Relaxed structures from a DFT study of the etch step (*CH2)2(*O)SiF + H(g) → (*CH2)2SiF• + *OH (H• breaking the Si-O back bond, from the O side; CH2 in place of two of the site's O neighbours) on α-cristobalite SiO2(101) with 4.9 single silanols per nm²

They can include metastable forms, forms that only their symmetry keeps from distorting, and reference structures, such as a clean host or a free molecule. Many lattices were held, and may come from another functional. Learned potentials proposed many of the starting structures, and made any amorphous part.

A slab (2 C, 1 F, 20 H, 61 O and 32 Si atoms, net moment 1 μB), relaxed in r2SCAN+rVV10 with the first 40 atoms held:
116
Lattice="12.8567 0 0 -2.0524 12.6918 0 0 0 22.5" pbc="T T F"
H 7.08 2.814 6
H 3.353 5.987 6
H -0.375 9.16 6
H 8.755 12.333 6
H 1.73 0.184 6.474
H 10.859 3.357 6.474
H 7.132 6.53 6.474
H 3.405 9.703 6.474
O 5.86 1.102 7.332
O 2.133 4.275 7.332
O 11.262 7.448 7.332
O 7.535 10.621 7.332
Si 6.589 2.542 7.355
Si 2.862 5.715 7.355
Si -0.866 8.888 7.355
Si 8.264 12.061 7.355
Si 2.254 0.295 7.843
O 9.267 0.518 7.774
Si 11.383 3.467 7.843
O 5.539 3.691 7.774
Si 7.656 6.64 7.843
O 1.812 6.864 7.774
Si 3.929 9.813 7.843
O 10.941 10.037 7.774
O 0 2.816 7.898
O 9.129 5.989 7.898
O 5.402 9.162 7.898
O 1.675 12.335 7.898
Si 5.232 0.017 8.345
O 2.383 1.84 8.29
Si 1.505 3.19 8.345
O 11.512 5.013 8.29
Si 10.634 6.363 8.345
O 7.785 8.186 8.29
Si 6.907 9.536 8.345
O 4.058 11.358 8.29
O 7.806 2.577 8.414
O 4.078 5.75 8.414
O 0.351 8.923 8.414
O 9.481 12.096 8.414
O 2.954 8.996 8.842
Si 10.777 11.239 8.85
Si 9.101 1.714 8.866
O 10.408 2.669 8.865
Si 5.378 4.893 8.854
O 6.681 5.847 8.863
Si 1.641 8.059 8.854
O -0.773 12.19 8.864
O 5.234 0.615 9.847
O 1.581 3.926 9.776
O 10.685 7.021 9.814
O 6.94 10.14 9.843
O 10.552 10.682 10.349
O 8.892 1.164 10.382
O 5.208 4.312 10.356
O 1.426 7.525 10.364
H 3.537 10.266 10.65
O 0.33 2.153 11.147
Si 0.938 3.647 11.217
O 9.153 5.411 11.194
Si 10.002 6.789 11.248
Si 4.534 0.446 11.297
O 5.524 8.512 11.347
Si 6.317 9.923 11.313
O 1.664 11.728 11.337
O 3.472 1.678 11.499
O -0.182 4.759 11.551
O 9.032 8.027 11.591
O 5.366 11.18 11.655
O 11.054 0.844 11.858
Si 9.538 1.406 11.865
Si 5.686 4.519 11.891
Si 1.918 7.681 11.9
Si 11.08 10.871 11.866
O -0.34 10.164 12.041
O 7.169 3.912 12.138
O 3.397 7.065 12.063
O 9.617 3.006 12.156
O -1.554 12.429 12.249
Si 12.573 1.15 12.259
Si 8.719 4.334 12.328
O 5.771 6.074 12.289
O 2.081 3.765 12.356
O 11.151 6.746 12.385
Si 4.923 7.448 12.418
O 2.01 9.232 12.373
O 7.475 9.944 12.443
Si 1.167 10.611 12.398
H 6.208 1.631 12.488
C 5.773 0.633 12.634
Si 3.321 2.779 12.682
Si -0.394 5.864 12.723
O 4.657 3.682 12.829
O 0.884 6.849 12.832
Si 8.809 9.098 12.786
O 10.037 10.15 12.868
Si 5.144 12.2 12.9
C 8.694 0.511 13.246
H 5.256 0.679 13.601
O -0.155 1.873 13.721
H 7.407 12.553 13.685
O 8.957 4.998 13.801
O 4.974 8.035 13.923
O 1.308 11.333 13.86
H 8.426 1.245 14.017
H 0.744 1.867 14.088
O 2.897 2.03 14.076
H 9.873 4.974 14.117
O -0.747 5.099 14.119
H 3.164 1.109 14.187
H -0.448 4.184 14.199
O 8.567 8.349 14.203
F 4.812 11.296 14.181
H 8.748 7.402 14.254
H 5.796 8.409 14.255
H 1.618 10.786 14.587

A slab (2 C, 1 F, 20 H, 61 O and 32 Si atoms, net moment 1 μB), relaxed in r2SCAN+rVV10 with the first 40 atoms held:
116
Lattice="12.8567 0 0 -2.0524 12.6918 0 0 0 22.5" pbc="T T F"
H 7.08 2.814 6
H 3.353 5.987 6
H -0.375 9.16 6
H 8.755 12.333 6
H 1.73 0.184 6.474
H 10.859 3.357 6.474
H 7.132 6.53 6.474
H 3.405 9.703 6.474
O 5.86 1.102 7.332
O 2.133 4.275 7.332
O 11.262 7.448 7.332
O 7.535 10.621 7.332
Si 6.589 2.542 7.355
Si 2.862 5.715 7.355
Si -0.866 8.888 7.355
Si 8.264 12.061 7.355
Si 2.254 0.295 7.843
O 9.267 0.518 7.774
Si 11.383 3.467 7.843
O 5.539 3.691 7.774
Si 7.656 6.64 7.843
O 1.812 6.864 7.774
Si 3.929 9.813 7.843
O 10.941 10.037 7.774
O 0 2.816 7.898
O 9.129 5.989 7.898
O 5.402 9.162 7.898
O 1.675 12.335 7.898
Si 5.232 0.017 8.345
O 2.383 1.84 8.29
Si 1.505 3.19 8.345
O 11.512 5.013 8.29
Si 10.634 6.363 8.345
O 7.785 8.186 8.29
Si 6.907 9.536 8.345
O 4.058 11.358 8.29
O 7.806 2.577 8.414
O 4.078 5.75 8.414
O 0.351 8.923 8.414
O 9.481 12.096 8.414
Si 1.646 8.063 8.85
Si 10.779 11.241 8.848
Si 9.102 1.716 8.871
O 10.411 2.667 8.858
Si 5.379 4.892 8.857
O 6.683 5.842 8.86
O 2.957 9.013 8.876
O -0.772 12.191 8.864
O 1.592 3.917 9.78
O 10.687 7.037 9.808
O 5.248 0.593 9.851
O 6.872 10.116 9.851
O 1.416 7.487 10.345
O 10.562 10.68 10.346
O 8.914 1.21 10.403
O 5.203 4.319 10.366
O 0.312 2.151 11.147
Si 0.964 3.625 11.225
O 9.023 5.569 11.197
Si 9.982 6.869 11.24
O 5.747 8.079 11.2
Si 6.169 9.651 11.226
Si 4.571 0.335 11.3
O 1.714 11.601 11.289
O 4.748 10.449 11.439
O 3.446 1.509 11.521
O -0.133 4.753 11.574
O 9.077 8.157 11.564
H 3.97 9.917 11.676
O 11.038 0.861 11.923
Si 9.579 1.568 11.862
O 9.78 3.188 11.943
Si 5.706 4.366 11.906
Si 1.928 7.626 11.872
Si 11.038 10.891 11.875
O 3.413 7.015 12.003
O 7.225 3.816 12.058
O -0.398 10.133 12.093
O -1.543 12.443 12.239
Si 12.571 1.158 12.277
O 2.137 3.682 12.343
Si 8.736 4.379 12.257
O 2.029 9.194 12.31
O 11.138 6.738 12.369
Si 4.966 7.271 12.383
O 7.273 9.9 12.396
Si 1.138 10.553 12.374
O 5.706 5.852 12.516
C 5.81 0.507 12.634
H 6.097 1.564 12.604
Si 3.326 2.634 12.679
Si -0.403 5.862 12.722
Si 8.696 9.192 12.748
O 4.717 3.449 12.803
O 0.884 6.845 12.833
O 9.889 10.29 12.846
Si 5.398 12.342 12.834
C 8.653 0.983 13.341
H 5.313 0.363 13.604
O -0.121 1.878 13.736
O 8.934 4.942 13.775
O 4.972 8.113 13.763
O 1.31 11.285 13.828
H 8.15 1.802 13.87
H 9.409 0.555 14.009
H 0.783 1.857 14.092
O 2.87 1.923 14.083
H 9.846 4.92 14.103
O -0.764 5.116 14.125
H 5.794 8.492 14.094
F 5.204 11.322 14.077
H 3.134 1.002 14.205
H -0.448 4.208 14.223
O 8.46 8.432 14.161
H 8.779 7.53 14.267
H 1.458 10.728 14.596

A slab (2 C, 1 F, 20 H, 61 O and 32 Si atoms, net moment 1 μB), relaxed in r2SCAN+rVV10 with the first 40 atoms held:
116
Lattice="12.8567 0 0 -2.0524 12.6918 0 0 0 22.5" pbc="T T F"
H 7.08 2.814 6
H 3.353 5.987 6
H -0.375 9.16 6
H 8.755 12.333 6
H 1.73 0.184 6.474
H 10.859 3.357 6.474
H 7.132 6.53 6.474
H 3.405 9.703 6.474
O 5.86 1.102 7.332
O 2.133 4.275 7.332
O 11.262 7.448 7.332
O 7.535 10.621 7.332
Si 6.589 2.542 7.355
Si 2.862 5.715 7.355
Si -0.866 8.888 7.355
Si 8.264 12.061 7.355
Si 2.254 0.295 7.843
O 9.267 0.518 7.774
Si 11.383 3.467 7.843
O 5.539 3.691 7.774
Si 7.656 6.64 7.843
O 1.812 6.864 7.774
Si 3.929 9.813 7.843
O 10.941 10.037 7.774
O 0 2.816 7.898
O 9.129 5.989 7.898
O 5.402 9.162 7.898
O 1.675 12.335 7.898
Si 5.232 0.017 8.345
O 2.383 1.84 8.29
Si 1.505 3.19 8.345
O 11.512 5.013 8.29
Si 10.634 6.363 8.345
O 7.785 8.186 8.29
Si 6.907 9.536 8.345
O 4.058 11.358 8.29
O 7.806 2.577 8.414
O 4.078 5.75 8.414
O 0.351 8.923 8.414
O 9.481 12.096 8.414
Si 10.779 11.24 8.85
Si 9.101 1.713 8.863
O 10.408 2.668 8.868
Si 5.379 4.892 8.853
O 6.68 5.849 8.866
Si 1.649 8.065 8.851
O 2.954 9.019 8.868
O -0.772 12.191 8.866
O 5.239 0.627 9.842
O 1.572 3.917 9.783
O 10.671 7.012 9.821
O 6.92 10.15 9.837
O 1.436 7.491 10.347
O 10.567 10.673 10.347
O 8.887 1.142 10.369
O 5.207 4.301 10.351
O 0.338 2.139 11.169
Si 0.942 3.636 11.23
O 9.187 5.363 11.214
Si 4.544 0.436 11.292
Si 9.999 6.764 11.259
O 5.528 8.456 11.301
Si 6.276 9.891 11.291
O 1.716 11.694 11.305
O 3.46 1.643 11.516
O -0.174 4.748 11.582
O 9.005 7.985 11.608
O 5.243 11.083 11.638
O 11.065 0.805 11.828
Si 9.54 1.347 11.852
Si 5.697 4.487 11.885
Si 1.939 7.659 11.877
Si 11.095 10.851 11.866
O -0.316 10.156 12.044
O 7.178 3.874 12.12
O 3.408 7.025 12.061
O 9.606 2.94 12.187
Si 12.572 1.123 12.263
Si 8.727 4.284 12.338
O 5.791 6.04 12.295
O 2.064 9.221 12.292
O -1.543 12.406 12.262
H 6.271 1.605 12.418
O 2.093 3.75 12.363
O 11.155 6.748 12.392
Si 4.938 7.411 12.399
O 7.449 9.946 12.408
Si 1.207 10.587 12.369
C 5.797 0.635 12.613
Si 3.326 2.756 12.691
Si -0.385 5.873 12.735
O 4.671 3.649 12.824
O 0.891 6.864 12.825
Si 8.779 9.096 12.766
O 10.03 10.124 12.844
Si 5.114 12.139 12.872
C 8.71 0.388 13.197
H 5.304 0.737 13.588
H 7.419 12.395 13.587
O -0.19 1.83 13.734
O 8.945 4.943 13.815
O 1.375 11.277 13.843
O 5.009 8.03 13.891
H 8.475 1.09 14.01
H 0.698 1.822 14.123
O 2.908 2.023 14.094
H 9.86 4.935 14.136
O -0.729 5.138 14.15
H 3.183 1.107 14.22
H 5.864 8.313 14.237
O 8.486 8.384 14.195
F 4.762 11.27 14.173
H -0.406 4.235 14.257
H 8.756 7.465 14.303
H 1.771 10.723 14.525
H 2.537 8.725 15.062

A slab (2 C, 1 F, 20 H, 61 O and 32 Si atoms, net moment 1 μB), relaxed in r2SCAN+rVV10 with the first 40 atoms held:
116
Lattice="12.8567 0 0 -2.0524 12.6918 0 0 0 22.5" pbc="T T F"
H 7.08 2.814 6
H 3.353 5.987 6
H -0.375 9.16 6
H 8.755 12.333 6
H 1.73 0.184 6.474
H 10.859 3.357 6.474
H 7.132 6.53 6.474
H 3.405 9.703 6.474
O 5.86 1.102 7.332
O 2.133 4.275 7.332
O 11.262 7.448 7.332
O 7.535 10.621 7.332
Si 6.589 2.542 7.355
Si 2.862 5.715 7.355
Si -0.866 8.888 7.355
Si 8.264 12.061 7.355
Si 2.254 0.294 7.843
O 9.266 0.518 7.774
Si 11.383 3.467 7.843
O 5.539 3.691 7.774
Si 7.656 6.64 7.843
O 1.812 6.864 7.774
Si 3.929 9.813 7.843
O 10.942 10.037 7.774
O 0 2.816 7.898
O 9.129 5.989 7.898
O 5.402 9.162 7.898
O 1.675 12.335 7.898
Si 5.232 0.017 8.345
O 2.383 1.84 8.29
Si 1.505 3.19 8.345
O 11.512 5.013 8.29
Si 10.634 6.363 8.345
O 7.785 8.186 8.29
Si 6.907 9.536 8.345
O 4.058 11.358 8.29
O 7.806 2.577 8.414
O 4.078 5.75 8.414
O 0.351 8.923 8.414
O 9.48 12.096 8.414
Si 10.779 11.24 8.848
Si 9.097 1.71 8.866
O 10.405 2.662 8.873
Si 5.379 4.893 8.851
O 6.679 5.852 8.864
Si 1.651 8.067 8.855
O 2.955 9.022 8.864
O -0.773 12.192 8.864
O 5.269 0.624 9.846
O 1.557 3.939 9.772
O 10.647 7.033 9.814
O 6.992 10.141 9.827
O 5.211 4.305 10.345
O 10.565 10.673 10.343
O 8.839 1.089 10.361
O 1.455 7.523 10.364
H 5.545 12.043 10.685
O 0.246 2.232 11.16
Si 0.893 3.709 11.214
O 9.127 5.457 11.242
Si 4.567 0.534 11.313
Si 9.954 6.847 11.255
Si 6.257 10.024 11.254
O 5.297 11.351 11.321
O 5.385 8.675 11.372
O 1.712 11.807 11.36
O 3.487 1.766 11.467
O -0.193 4.861 11.539
O 8.979 8.093 11.582
O 11.008 0.845 11.816
Si 9.476 1.37 11.862
Si 5.665 4.592 11.876
Si 1.915 7.744 11.904
Si 11.077 10.913 11.858
O 9.53 2.984 12.064
O -0.331 10.24 12.071
Si 12.514 1.183 12.242
H 6.403 1.676 12.224
O 7.132 3.983 12.179
O 5.773 6.174 12.158
O 3.378 7.123 12.157
O -1.578 12.482 12.197
Si 8.699 4.338 12.342
O 2.031 9.31 12.3
O 2.032 3.81 12.356
O 11.113 6.838 12.387
Si 4.917 7.522 12.428
O 7.401 10.067 12.396
Si 1.192 10.686 12.398
C 5.8 0.851 12.632
Si 3.304 2.855 12.663
Si -0.423 5.963 12.712
Si 8.729 9.203 12.74
O 4.601 3.816 12.823
O 0.845 6.959 12.836
O 9.997 10.208 12.841
C 8.718 0.496 13.301
H 5.286 1.294 13.493
Si 4.966 12.412 13.484
H 7.412 12.434 13.579
O -0.237 1.853 13.727
O 8.995 4.908 13.835
O 5.1 8.037 13.947
O 1.355 11.386 13.865
H 8.743 1.236 14.117
H 0.654 1.837 14.108
O 2.891 2.097 14.054
H 9.925 4.92 14.109
O -0.785 5.208 14.112
H 3.241 1.215 14.225
O 8.382 8.489 14.158
H -0.361 4.36 14.286
H 5.993 8.237 14.253
H 8.847 7.68 14.394
H 1.508 10.822 14.627
F 4.616 12.631 15.063
